The reaction O-H* + O-ZrCl3* → (O)2ZrCl2* + HCl (later ligand exchange; following O-H* + ZrCl4 → O-ZrCl3* + HCl; the grafted Zr is bonded to one O and two OH of the surface) on hydroxylated α-Al₂O₃(0001) surface (15.3 bridging OH nm⁻²) (1.37 nm² cell) was studied in transition-state theory on RPBE//r2SCAN+rVV10 (remark: r2SCAN+rVV10 missed its lab check on barriers; other bonds change too; the products lie above the transition state), where its log10(k/s⁻¹) at 100 °C equals -5.2, its log10(k/s⁻¹) at 200 °C equals -1.3, its log10(k/s⁻¹) at 300 °C equals 1.3 and its log10(k/s⁻¹) at 400 °C equals 3.1. A surface In atom (bonded to 4 O, and to Cl of the adsorbate; 0.8 Å below the adsorbate-free surface's top heavy atom) beside the adsorbed product of the step HfCl4 → HfCl3* + Cl* on adsorbate-free In₂O₃(111) in the bixbyite structure (coverage 0.56 per nm²) was studied in PBEsol ΔSCF on r2SCAN+rVV10 geometries (remark: its lab check passed, but had no case like this; its calibration, in a metal, may not carry over; the product may have lower forms), where its In 3d5/2 binding energy (referenced to the vacuum level of the adsorbate-free surface, calibrated to one measured line) equals 449.65 eV. gaseous PCl2(SMe) (name: dichloro(methanethiolato)phosphine) was studied in binary-encounter-Bethe (BEB) theory on Hartree-Fock orbitals with an ωB97M-V threshold (remark: not checked against measurements), where its electron collisional ionisation rate coefficient in a Maxwellian plasma with kT_e = 2 eV equals 4.6e-16 m³/s, its electron collisional ionisation rate coefficient in a Maxwellian plasma with kT_e = 3 eV equals 3.6e-15 m³/s, its electron collisional ionisation rate coefficient in a Maxwellian plasma with kT_e = 5 eV equals 2.3e-14 m³/s and its electron collisional ionisation rate coefficient in a Maxwellian plasma with kT_e = 10 eV equals 1.1e-13 m³/s. the fcc Cu(111) / Lu-terminated CrB-type LuSi(010) junction (listed from the bottom up, matched at 6:2 surface cells, strained by up to 3%, close-packed rows parallel) was studied in r²SCAN (remark: an idealized interface), where its lower copper net Bader charge per unit area equals -3.5 e/nm² and its Bader net charge per unit area, upper LuSi equals 3.5 e/nm².